First-principles data

crystal	symmetry	case	functional	remark	result
pair of neutral V and Cr atoms in vacuum	-	collision: head-on, energy: CM frame, electronic state: lowest found	scalar-relativistic PBE0	not checked against measurements	minimum interatomic separation R_min in a collision at 1 eV 1.538 Å; minimum interatomic separation R_min in a collision at 3 eV 1.397 Å; minimum interatomic separation R_min in a collision at 10 eV 1.240 Å; minimum interatomic separation R_min in a collision at 30 eV 1.079 Å; minimum interatomic separation R_min in a collision at 100 eV 0.872 Å; minimum interatomic separation R_min in a collision at 300 eV 0.687 Å
perovskite SrTiO3 with 1 Ba for Sr in 4 formula units	-	stress-free, space group Pm, pseudocubic axes a ≤ b ≤ c, single domain at 0 K and fixed strain	r2SCAN+rVV10 with PBEsol's Born charges and ε∞	this method missed its lab check; a lower form of the perovskite cell exists; seems to include a switch that may be irreversible; the cell is polar, so this may be a frozen ferroelectric's response; omits the quantum motion that keeps real SrTiO3 non-polar	effective k value along a over ±1 MV/cm 241; induced polarization P_ind (1 MV/cm, E ∥ a, stiffer sense) 12.22 μC/cm2; dielectric energy density under 1 MV/cm applied in the less polarizable sense along a 4.57 J/cm³; polarization change ΔP along a under 1 MV/cm applied in the dielectrically softer sense 30.30 μC/cm2; energy stored per unit volume at 1 MV/cm along a, in the more easily polarised sense 4.40 J/cm³
monoclinic hafnium(IV) oxide	-	native O interstitial neighboring substitutional Si on the Hf site, q = -2, 3-coordinate O site, point group C1	HSE06 at r2SCAN's lattice	-	average Si–O bond length over 4 bonds to the defect Si 1.657 Å; average O–Hf bond length over 2 bonds to the defect O 2.050 Å
aluminium	Fm-3m	substitutional Pt (Al site) at the 1/2⟨110⟩ dislocation of edge character, dislocation with b = 1/2⟨110⟩ lying along ⟨112⟩ in the (111) slip plane, defect–image distance 9.8 Å along the line	DFT-PBEsol	-	shortest interatomic distance to Pt at the core 2.63 Å; Löwdin Q(Pt), core site 0.47 e; distance of the lowest-energy site from the dislocation core centre 3.6 Å; percentage excess in Voronoi volume at its preferred site in the pristine core -2.0 %
ordinary Si-O bond in the near-interface region of a-SiO2 on a-InGaZnO4, model 2	-	0.8 Å into the amorphous SiO2 from interface 2, total charge 0, reaction: Si-O + H2O → Si-OH + H-O	r2SCAN + transition-state theory with a kT/h prefactor	one path at one site in one model; an end point may not be fully relaxed; more than one step, with one saddle converged; not checked against measurements	common logarithm of the forward rate coefficient in s⁻¹, with zero-point correction, at 125 °C -0.7; common logarithm of the forward rate coefficient in s⁻¹, with zero-point correction, at 400 °C 5.1
bond-cleaving attack of HF, accompanied by HCl, on the Si–N bond of the Si3N4 cluster model Si(NHSiH3)3-NH2 in water	-	with 3 extra water molecules treated explicitly, 1 mol L⁻¹ preassembled etchant, via an associative pathway	LC-ωPBE-D3(BJ)/SMD//B3LYP-D4	this method missed its lab check	Gibbs free energy of the reactant complex relative to the separated reactants at 25 °C -33.9 kJ/mol; ΔG‡(TS1) vs. separated reactants (Si–F formation + H transfer, 25 °C) -9.8 kJ/mol; Gibbs energy change from the separated reactants to the first intermediate (adduct) at 25 °C -54.3 kJ/mol; G(INT2, adduct) − G(separated reactants) at 25 °C -76.9 kJ/mol; TS3 free energy vs. free reactants (Si-N bond rupture, 25 °C) -34.2 kJ/mol; G(product complex) − G(separated reactants) at 25 °C -110.1 kJ/mol
Mo-terminated A15 Mo3Al(001) / 8.2 Cl atoms per nm² / AlMo2-terminated A15 Mo3Al(001) junction	-	stacking from bottom to top, close-packed rows parallel	DFT-r2SCAN	this method missed its lab check; an idealized interface; it has moments that may be an artifact; a lower structure may exist	W_sep,min 1.58 J/m^2
gas-phase dissociative ionization e⁻ + PH2(OSiMe3) → PH2⁺ + OSiMe3 + 2 e⁻	-	-	B2GP-PLYP-D3(BJ)//ωB97X-D3(BJ)	not checked against measurements	thermodynamic threshold (T = 0 K) 13.77 eV
Ir(111)/double-layer graphene coincidence interface containing B	-	most stable site, one solute atom per 0.83 nm², matched at 13:16 surface cells, rotated by 13.9°, graphene strained by -0.5% and -0.5%	r2SCAN+rVV10	an idealized interface, with no sites tried inside the graphene	shortest B–Ir interatomic distance involving the solute 2.01 Å; shortest B–C interatomic distance involving the solute 2.32 Å; Bader charge of the boron solute 0.50 e; Voronoi volume of the B solute 13.3 Å^3
CF2 on a distorted clean cubic TaN(100) surface	-	molecularly adsorbed at 0.65 per nm²	rev-vdW-DF2	the thin slab distorts; the surface is metastable, as it has a lower form; at best metastable, as a reacted form is lower in r2SCAN+rVV10	closest bonding distance of adsorbate C to surface Ta 2.27 Å
gas-phase reaction [AlCl2(OEt)]2 → 2 AlCl2(OEt)	-	-	a collision-limit estimate on CCSD(T)//PBE0-D3(BJ)	not checked against measurements	log10 of an upper bound on the high-pressure rate constant in s⁻¹ at 200 °C -11.6; log10 of an upper bound on the high-pressure rate constant in s⁻¹ at 300 °C -5.9; log10 of an upper bound on the high-pressure rate constant in s⁻¹ at 400 °C -1.8
amorphous mixed oxide of indium, gallium and zinc in the atomic proportions 5:1:6	-	O atom (bonded to 4 Zn; 3.05 Å from the defect) at an O vacancy holding one H (charge -1; as H on metal; the missing O was bonded to 2 In and 2 Zn; nearest metals Zn at 1.9 Å, In at 2.1 Å, In at 2.1 Å, Zn at 2.5 Å and In at 3.2 Å)	DFT-r2SCAN	not checked against measurements; a learned potential made the glass; it may ionize in a larger cell; metals trap two of the electrons, and in HSE06 such forms are almost never as stable as charge +1; without the cell's charged background, about 0.2 eV higher per unit of positive charge; with the core hole its sign may differ	initial-state O 1s core-level shift (CLS) from the mean O binding energy in the defect-free film 0.14 eV; initial-state O 1s core-level shift (CLS) from the same atom's binding energy in the pristine structure 0.15 eV
D011 Al3Ni	-	-	LAK	not checked against measurements	spin-summed Fermi surface area 19.8 Å⁻²; average carrier speed at the Fermi level 7.55 ×10⁵ m/s; Fermi-level DOS per atom 0.269 states/(eV atom)
Pt5SnP	P4/mmm	r2SCAN structure	LAK + Boltzmann transport with a constant mean free path	the same calculation in r2SCAN missed its lab check; the lattice has imaginary phonons at 295 K in one or more functionals	apparent carrier density 1/(e·abs(⟨R_H⟩)) at 295 K 2.21 ×10²² cm⁻³; ratio of Hall mobility to mean free path (in nm) at 295 K 1.70 cm² V⁻¹ s⁻¹
Ti(N(CH3)2)3Cp adsorbed on Si-terminated TiSi(210) (axes b < c < a)	-	-	rev-vdW-DF2	-	ΔZPE of adsorption 0.01 eV; net Bader charge of the adsorbate -0.07 e; change in work function due to adsorption of one adsorbate per 1.95 nm² -0.58 eV; highest harmonic wavenumber of the adsorbate 3147 cm⁻¹
an isolated pair of neutral Zn and Pd atoms	-	lowest electronic state found, spin-unrestricted	scalar-relativistic r2SCAN	-	net number of unpaired electrons at 0.35 Å 2; net number of unpaired electrons at 0.4 Å 2; net number of unpaired electrons at 0.45 Å 2; net number of unpaired electrons at 0.5 Å 0.00; net number of unpaired electrons at 0.6 Å 0.00; net number of unpaired electrons at 0.7 Å 0.00
clean Cu(111) surface	-	C atom (in CH3In; bonded to 3 H and In) of reacted InMe3 (split into CH3In (on Cu) and 2 × CH3 (on Cu)), 1.14 nm⁻² coverage	r2SCAN+rVV10	other products may be lower	length of the C–H bond 1.09 Å; length of the C–In bond 2.16 Å; vertical offset Δz from the highest non-H atom of the pre-adsorption surface 4.2 Å
decomposition of SiBrCH3* into CH3* + SiBr* on the Si-terminated (021) facet of TiSi2 in the C49 structure (cell axes a < c < b)	-	-	rev-vdW-DF2	not checked against measurements	reaction energy at infinite separation of the adsorbed species -0.45 eV
amorphous mixed oxide of indium, gallium and zinc in the atomic proportions 1:4:1	-	In atom (with a share of the trapped electrons; neighbours O at 2.18, 2.19, 2.23 and 2.34 Å; nearest metal Ga at 2.60 Å; 2.74 Å from the defect) at interstitial H (charge -1; as a hydroxyl; nearest metals Ga at 2.4 Å, Ga at 2.4 Å, Ga at 2.5 Å, In at 2.7 Å and In at 2.9 Å)	LAK on r2SCAN geometries	such values missed their lab check, which had only other elements; a learned potential made the glass; metals trap two of the electrons, and in HSE06 such forms are almost never as stable as charge +1; includes a lasting rearrangement of the glass	¹¹⁵In quadrupolar coupling constant C_Q -315 MHz; η (EFG) 0.46
one Ne atom on free-standing graphene with a six-atom hole (one ring) whose 6 rim atoms each carry one H	-	-	HSE06-D3(BJ) on r2SCAN+rVV10 geometries	r2SCAN+rVV10 missed its lab check on the few such cases measured	physisorption energy E_phys (negative if exothermic) -0.038 eV
a-InGaZnO4 model prepared by cooling at 270 K/ps	-	O atom (bonded to 2 Ga and 1 Zn; 3.79 Å from the defect) at interstitial H (charge -1; as H on metal; nearest metals Zn at 1.7 Å, In at 1.8 Å, Ga at 3.0 Å, Zn at 3.0 Å and Ga at 3.5 Å)	DFT-r2SCAN	such values missed their lab check; a learned potential made the glass; usually not the lowest form at this charge	¹⁷O quadrupolar coupling constant C_Q -2.59 MHz; η (EFG) 0.86
beta-Si3N4 (0001) surface, 6.0 NH2/nm² + 6.0 NH/nm²	-	reaction N-H* + WF6 → N-WF5* + HF (first ligand exchange), A = 1.50 nm² per surface cell	HSE06-D3(BJ)//r2SCAN+rVV10	r2SCAN+rVV10 missed its lab check on barriers; other bonds change too	energy barrier measured from the adsorbed state 1.04 eV; transition state energy with respect to the isolated reactants -0.05 eV; ΔE‡_rev (adsorbed products) 0.83 eV; overall activation energy, largest rise from any state to a later one, with desorption included 1.04 eV
gaseous Ir(hfac)(cod)	-	name: (1,5-cyclooctadiene)(hexafluoroacetylacetonato)iridium	binary-encounter-Bethe (BEB) theory on Hartree-Fock orbitals with an ωB97M-V threshold	not checked against measurements; Hartree-Fock's electronic state may differ from DFT's	total ionization cross section at an incident electron energy of 50 eV 34.4 Å²; total ionization cross section at an incident electron energy of 70 eV 38.2 Å²; total ionization cross section at an incident electron energy of 100 eV 38.8 Å²; total ionization cross section at an incident electron energy of 200 eV 32.9 Å²; total ionization cross section at an incident electron energy of 500 eV 20.4 Å²; total ionization cross section at an incident electron energy of 1000 eV 12.7 Å²
one He atom on free-standing monolayer 1H-WS2 with two S vacancies, one in each face and as close as they can be	-	permeation TS	r2SCAN+rVV10	bonds of the sheet break open	sheet deformation energy 1.66 eV; M_tot (spin) 0.00 μ_B
gaseous Ta(SH)2⁻	-	triplet, anion of: bis(sulfanyl)tantalum	B2GP-PLYP-D3(BJ)//ωB97X-D3(BJ)	a ground state's spin is unsure	ΔE_el(triplet → quintet) 0.48 eV
surface reaction MoCl4_ads → MoCl3_ads + Cl_ads on Mo(110) with 10.7 × 10¹⁴ cm⁻² of preadsorbed O	-	in-plane cell area 1.12 nm²	harmonic transition-state theory on optB88-vdW//rev-vdW-DF2	the same calculation in rev-vdW-DF2 missed its lab check on clean surfaces' barriers; the layer has a lower arrangement that the search missed; may be too fast, as any rise to the separated fragments isn't counted	log10 γ (reaction probability per gas-phase collision with the surface, no blocking by the layer, 300 °C) 0.0
gas-phase reaction CrO → Cr + O	-	-	r2SCAN-D4//PBE0-D3(BJ)	not checked against measurements	bond dissociation enthalpy, ΔH_298 453.8 kJ/mol
clean Ru(0001) surface	-	reaction MoO2Cl2 → MoO2Cl2* (between the inhibitors) at a full inhibitor layer of trimethoxy(propyl)silane (bound by Si(nPr)(OMe)3 → SiC6H15O3* + ½ H2; 1.9 per nm²), A = 1.57 nm² per cell	rev-vdW-DF2//r2SCAN+rVV10	not checked against measurements; the adsorbed precursor is ionized, so this holds only at about one per cell; the inhibitors move aside, over an unknown barrier; the top may be a constrained point on the way into the layer	reaction barrier from the adsorbed state 0.67 eV
bare Ru(0001) versus methylated amorphous SiO2 (a model of SiOCH), with 2.8 Si-CH3 and 1.4 OH per nm²	-	initial uptake of tricarbonyl(1,3-cyclohexadiene)ruthenium after the inhibitor aniline (100 Pa; a full layer wherever it stays), precursor at 10 Pa	transition-state theory on r2SCAN+rVV10 (no better than guessing on published processes)	this method missed its lab check on sticking probabilities; first steps on ideal surfaces, not a film's selectivity; one patch of a glass that a learned potential made; the limits are for a further step that takes 1 s or no time; the slab may have a lower form; this approach missed its lab check on selectivity; uptake on Ru(0001) is rough; uptake on SiOCH is rough	lower limit of log10 r_uptake(Ru(0001)) − log10 r_uptake(SiOCH) at 150 °C 14.6; lower limit of log10 r_uptake(Ru(0001)) − log10 r_uptake(SiOCH) at 250 °C 13.1; lower limit of log10 r_uptake(Ru(0001)) − log10 r_uptake(SiOCH) at 350 °C 12.0; log10(uptake rate on Ru(0001) / uptake rate on SiOCH) at 150 °C, upper limit 15.6; log10(uptake rate on Ru(0001) / uptake rate on SiOCH) at 250 °C, upper limit 15.1; log10(uptake rate on Ru(0001) / uptake rate on SiOCH) at 350 °C, upper limit 13.5
BeCl⁺ → Be⁺ + Cl in the gas phase	-	-	ωB97M-V//ωB97X-D3(BJ)	not checked against measurements	dissociation energy at 0 K 4.38 eV
cubic yttrium sesquioxide	Ia-3	substitutional Se on the O site	DFT-r2SCAN	-	number of unpaired electrons in the +6 charge state 0.0; number of unpaired electrons in the +4 charge state 0.0; number of unpaired electrons in the +2 charge state 0.0; number of unpaired electrons in the +1 charge state 1; number of unpaired electrons in the 0 charge state 0.0
gas-phase formation of IrClF5 and HF from IrF6 and HCl by protonolysis	-	-	transition-state theory with Eckart tunneling on ωB97M-V//ωB97X-D3(BJ)	this method missed its lab check on rates; one step's saddle wasn't found in DFT; strong spin-orbit coupling is left out	log10 of the high-pressure-limit rate constant (cm³ molecule⁻¹ s⁻¹) at 100 °C -25.3; log10 of the high-pressure-limit rate constant (cm³ molecule⁻¹ s⁻¹) at 200 °C -22.2; log10 of the high-pressure-limit rate constant (cm³ molecule⁻¹ s⁻¹) at 300 °C -20.3; log10 of the high-pressure-limit rate constant (cm³ molecule⁻¹ s⁻¹) at 400 °C -18.9